Ba3In2N4 [Pnna] / DFT (r2SCAN) / largest principal value of the r2SCAN BTE lattice thermal conductivity tensor at room temperature: 1.44 W/mK
Li$_{7}$TaO$_{6}$ [R3, No. 146] / DFT (r2SCAN) / largest principal value of the r2SCAN BTE lattice thermal conductivity tensor at room temperature: 4.68 W/mK
SrMg$_{2}$F$_{6}$ [P-31m, No. 162] / DFT (r2SCAN) / largest principal value of the r2SCAN BTE lattice thermal conductivity tensor at room temperature: 5.94 W/mK
ordered Mg$_{0.5}$Hg$_{0.5}$SiP$_{2}$ [I-4, No. 82] / DFT (r2SCAN) / largest principal value of the r2SCAN BTE lattice thermal conductivity tensor at room temperature: 7.29 W/mK
Mg$_{8}$ZnN$_{6}$ [P6$_{3}$/mcm, No. 193] / DFT (r2SCAN) / largest principal value of the r2SCAN BTE lattice thermal conductivity tensor at room temperature: 8.66 W/mK
Zn$_{4}$BeS$_{5}$ [I-4, No. 82], temperature: 300 / DFT (r2SCAN) / largest principal value of the r2SCAN BTE lattice thermal conductivity tensor at room temperature: 18.28 W/mK / Tr(κ$_{L}$)/3 of the isotopically pure material at room temperature (BTE, r2SCAN functional): 18.87 W/mK / four-phonon contribution to the total scattering rate of heat-carrying phonons at room temperature (BTE, r2SCAN): 8.7 % / mean free path above which phonons carry half of the heat at room temperature (Boltzmann transport, r²SCAN): 338.0 nm / a-axis lattice thermal conductivity at room temperature (r2SCAN, phonon BTE): 18.28 W/mK / lattice thermal conductivity along the b axis at room temperature (BTE, r2SCAN): 18.28 W/mK
La3AgSnS7 [P63] / r2SCAN+rVV10 / largest principal value of the r2SCAN BTE lattice thermal conductivity tensor at room temperature: 2.84 W/mK
Cu$_{2}$CdSiTe$_{2}$S$_{2}$ [Fmm2, No. 42] / DFT (r2SCAN) / largest principal value of the r2SCAN BTE lattice thermal conductivity tensor at room temperature: 2.72 W/mK
chalcopyrite ZnSiAs2 [I-42d] / DFT (r2SCAN) / largest principal value of the r2SCAN BTE lattice thermal conductivity tensor at room temperature: 22.57 W/mK
La3In2Ga3O12 [Ia-3d] / DFT (r2SCAN) / largest principal value of the r2SCAN BTE lattice thermal conductivity tensor at room temperature: 7.59 W/mK
6H-SiC / DFT (r2SCAN) / largest principal value of the r2SCAN BTE lattice thermal conductivity tensor at room temperature: 420.91 W/mK
Bi$_{2}$ScS$_{4}$Br [P2$_{1}$/m, No. 11], temperature: 300 / r2SCAN+rVV10 / largest principal value of the r2SCAN BTE lattice thermal conductivity tensor at room temperature: 2.83 W/mK / Tr(κ$_{L}$)/3 of the isotopically pure material at room temperature (BTE, r2SCAN functional): 1.27 W/mK / four-phonon contribution to the total scattering rate of heat-carrying phonons at room temperature (BTE, r2SCAN): 10.3 % / mean free path above which phonons carry half of the heat at room temperature (Boltzmann transport, r²SCAN): 8.3 nm